We ran r²SCAN+rVV10 on the reaction N-H* + Ru(tmm)(CO)3 → N-Ru(CO)3(tmm·H)* (Ru(tmm)(CO)3 = tricarbonyl(trimethylenemethane)ruthenium) at a full inhibitor layer of acetylacetone (enol) (bound by Hacac + NH2* → C5H7O2* + NH3; 3.4 per nm²) on amorphous Si3N4 with 4.3 NH2 and 4.3 NH per 100 Å² of surface (1.16 nm² cell) (remark: not checked against measurements; from a constrained structure, not a true saddle; its edge-sharing tetrahedra may be unusually reactive; one patch of a glass that a learned potential made; the slab has a lower form) and found that its transition-state energy (relative to the separated reactants) is 3.45 eV, its activation barrier (from the adsorbed state) is 3.94 eV and its shift of the transition-state energy by the inhibitor (inhibited less uninhibited surface, each at its best site) is 3.08 eV. We ran r²SCAN+rVV10 on the reaction O-H* + MoO2Cl2 → O-MoO2Cl* + HCl at a full inhibitor layer of 1,2-ethanedithiol (bound by ethanedithiol + OH* → C2H5S2* + H2O; 2.7 per nm²), less one molecule per cell, on amorphous Al2O3 with 7.2 OH per nm² (1.11 nm² cell) (remark: not checked against measurements; one patch of a glass that a learned potential made; the slab has a lower form) and found that its transition-state energy (relative to the separated reactants) is -0.40 eV, its activation barrier (from the adsorbed state) is 1.07 eV, its reaction energy (from the separated reactants to the adsorbed products) is -1.03 eV and its reaction energy (from the separated reactants to the separated products) is -0.38 eV. When the reaction Si-N + H2O → Si-OH + H-N of one molecule with one Si-N bond in SiBCN glass (H atomic fraction 8%, model stoichiometry Si28B24N54C8H10) (at one 1.84 Å bond picked for a low transition state, with the attacked Si bonded to 4 N, and the leaving N to 3 Si at angles of 108° and 129° to the bond) is calculated with r²SCAN on r²SCAN+rVV10 geometries (remark: barely checked against measurements; the glass is a bond-switching model; this glass's gap and easiest reactions may be those of defects; probably about 0.2 eV too low, to judge by coupled cluster on molecules), the transition-state energy (relative to the free gas and the empty glass) is -0.14 eV and the activation barrier (from the molecule's lowest state beside the bond) is 0.57 eV. We ran r²SCAN+rVV10 on the reaction O-H* + HfCl4 → O-HfCl3* + HCl at a full inhibitor layer of acetic acid (bound by AcOH + OH* → C2H3O2* + H2O; 0.7 per nm²) on methyl-terminated amorphous SiO2 with residual OH (2.8 Si-CH3 and 1.4 OH per nm²), a model of SiOCH (1.45 nm² cell) (remark: not checked against measurements; one patch of a glass that a learned potential made; the slab may have a lower form) and found that its transition-state energy (relative to the separated reactants) is 0.28 eV, its activation barrier (from the adsorbed state) is 1.27 eV, its shift of the transition-state energy by the inhibitor (inhibited less uninhibited surface, each at its best site) is 0.57 eV, its reaction energy (from the separated reactants to the adsorbed products) is 0.09 eV and its reaction energy (from the separated reactants to the separated products) is 0.36 eV. When the reaction HfCp(NMe2)3 → C11H22HfN3* + H* (by C-H scission; HfCp(NMe2)3 = (cyclopentadienyl)tris(dimethylamido)hafnium) at a full inhibitor layer of pyridine (bound by pyridine → C5H4N* + ½ H2; 4.7 per nm²) on pristine Cu(111) (1.48 nm² cell) is calculated with optB88-vdW//r²SCAN+rVV10 (remark: not checked against measurements; the inhibitors move aside, over an unknown barrier), the transition-state energy (relative to the separated reactants) is 1.98 eV, the activation barrier (from the adsorbed state) is 2.80 eV and the shift of the transition-state energy by the inhibitor (inhibited less uninhibited surface, each at its best site) is 2.52 eV. We ran optB88-vdW//r²SCAN+rVV10 on the reaction Hf(NMe2)4 → C8H23HfN4* + H* (by C-H scission; Hf(NMe2)4 = tetrakis(dimethylamido)hafnium) at a full inhibitor layer of butanethiol (bound by BuSH → C4H9S* + H*; 5.1 per nm²) on bare C54 TiSi2(001) surface (1.57 nm² cell) (remark: not checked against measurements; a higher saddle may lie on the way; an unconfirmed saddle; the slab has a lower form) and found that its transition-state energy (relative to the separated reactants) is 2.53 eV, its activation barrier (from the adsorbed state) is 3.31 eV and its shift of the transition-state energy by the inhibitor (inhibited less uninhibited surface, each at its best site) is 4.83 eV. When the reaction [S]* + Mo(NMe2)4 → NMe2* + [S]Mo(NMe2)3* (Mo(NMe2)4 = tetrakis(dimethylamido)molybdenum) at a full inhibitor layer of butanethiol (bound by BuSH → C4H9* + S* + ½ H2; 2.7 per nm²) on bare W(110) (1.48 nm² cell) is calculated with optB88-vdW//r²SCAN+rVV10 (remark: not checked against measurements; the top may be a constrained point on the way into the layer), the transition-state energy (relative to the separated reactants) is -0.42 eV. When the reaction O-H* + Hf(NMe2)4 → O-Hf(NMe2)3* + HNMe2 (Hf(NMe2)4 = tetrakis(dimethylamido)hafnium) at a full inhibitor layer of acetylacetone (enol) (bound by Hacac + OH* → C5H7O2* + H2O; 3.3 per nm²), less one molecule per cell, on amorphous HfO2 with 6.7 OH per nm² (1.19 nm² cell) is calculated with HSE06-D3(BJ)//r²SCAN+rVV10 (remark: not checked against measurements; a surface atom is drawn up, over an unknown barrier; an unconfirmed saddle; one patch of a glass that a learned potential made), the transition-state energy (relative to the separated reactants) is 0.69 eV, the activation barrier (from the adsorbed state) is 1.51 eV and the shift of the transition-state energy by the inhibitor (inhibited less uninhibited surface, each at its best site) is 2.75 eV. When the reaction HfCp2Cl2 → C10H9Cl2Hf* + H* (by C-H scission; HfCp2Cl2 = dichlorobis(cyclopentadienyl)hafnium) at a full inhibitor layer of acetylacetone (enol) (bound by Hacac → C5H7O2* + ½ H2; 2.5 per nm²) on pristine Ru(0001) (1.57 nm² cell) is calculated with r²SCAN+rVV10 (remark: not checked against measurements; an unconfirmed saddle; the inhibitors move aside, over an unknown barrier), the transition-state energy (relative to the separated reactants) is 0.77 eV, the activation barrier (from the adsorbed state) is 1.73 eV and the shift of the transition-state energy by the inhibitor (inhibited less uninhibited surface, each at its best site) is 2.87 eV. When the reaction HfCl4 → HfCl3* + Cl* at a full inhibitor layer of pyridine (bound by pyridine → C5H4N* + ½ H2; 4.6 per nm²) on bare Mo(110) (1.54 nm² cell) is calculated with r²SCAN+rVV10 (remark: not checked against measurements), the transition-state energy (relative to the separated reactants) is 0.65 eV, the activation barrier (from the adsorbed state) is 1.13 eV and the shift of the transition-state energy by the inhibitor (inhibited less uninhibited surface, each at its best site) is 3.84 eV. When the reaction [C2H3O2]* + Ru(tmm)(CO)3 → [C2H3O2]Ru(tmm)(CO)2* + CO (Ru(tmm)(CO)3 = tricarbonyl(trimethylenemethane)ruthenium) at a full inhibitor layer of acetic acid (bound by AcOH → C2H3O2* + ½ H2; 5.6 per nm²) on bare TiN(100) surface (1.78 nm² cell) is calculated with r²SCAN+rVV10 (remark: not checked against measurements; from a constrained structure, not a true saddle), the transition-state energy (relative to the separated reactants) is 3.58 eV and the activation barrier (from the adsorbed state) is 4.07 eV. When the reaction O-H* + HfCl4 → O-HfCl3* + HCl at a full inhibitor layer of aniline (bound by aniline + OH* → C6H6N* + H2O; 2.3 per nm²), less one molecule per cell, on hydroxylated (-111) surface of monoclinic ZrO2, with 4.5 bridging OH groups per nm² (1.33 nm² cell) is calculated with ωB97M-V//r²SCAN+rVV10 (remark: not checked against measurements; from a constrained structure, not a true saddle; the true top may be higher), the transition-state energy (relative to the separated reactants) is -2.08 eV, the activation barrier (from the adsorbed state) is 1.11 eV and the shift of the transition-state energy by the inhibitor (inhibited less uninhibited surface, each at its best site) is 0.33 eV. We ran PBE0-D3(BJ) on r²SCAN+rVV10 geometries on the reaction Mg-O + H2O → Mg-OH + H-O of one molecule with one Mg-O bond in amorphous MgAl2O4 network (at one 2.14 Å bond picked for a low product, with the attacked Mg bonded to 5 O, and the leaving O to 2 Al and 2 Mg at angles of 106°, 116° and 130° to the bond) (remark: barely checked against measurements; a learned potential made the glass; other bonds change too; probably about 0.2 eV too low, to judge by coupled cluster on molecules; the search is unsure in glasses with a metal; includes a lasting rearrangement of the glass) and found that its transition-state energy (relative to the free gas and the empty glass) is 0.17 eV. When the reaction Si-OH + NH3 → Si-NH2 + H2O of one molecule with one Si-OH bond in Si36O75H6 model of amorphous SiO2 with a 1:6 OH-to-Si ratio (lowest found in a search over such bonds) is calculated with PBE0-D3(BJ) on r²SCAN+rVV10 geometries (remark: barely checked against measurements; the glass is a bond-switching model; probably about 0.2 eV too low, to judge by coupled cluster on molecules), the transition-state energy (relative to the free gas and the empty glass) is 0.84 eV. We ran rev-vdW-DF2//r²SCAN+rVV10 on the reaction MoO2Br2 → MoO2Br* + Br* on pristine Pt(111) (1.07 nm² cell) (remark: r2SCAN+rVV10 missed its lab check on barriers; its electronic state is in doubt) and found that its transition-state energy (relative to the separated reactants) is -0.80 eV. When the reaction O-H* + Ru(tmm)(CO)3 → O-Ru(CO)3(tmm·H)* (Ru(tmm)(CO)3 = tricarbonyl(trimethylenemethane)ruthenium) at a full inhibitor layer of butylphosphonic acid (bound by BuPO3H2 + OH* → PC4H10O3* + H2O; 3.4 per nm²) on amorphous TiO2 surface bearing 4.1 OH groups per nm² (1.46 nm² cell) is calculated with rev-vdW-DF2//r²SCAN+rVV10 (remark: not checked against measurements; from a constrained structure, not a true saddle; one patch of a glass that a learned potential made), the transition-state energy (relative to the separated reactants) is 5.37 eV, the activation barrier (from the adsorbed state) is 6.01 eV and the shift of the transition-state energy by the inhibitor (inhibited less uninhibited surface, each at its best site) is 5.01 eV.